First-principles data

hexagonal Sb$_2$Te, under biaxial strain of -1% in the (0001) plane
functional: PBE+D3(BJ)
atomic volume: 30 Å³ per atom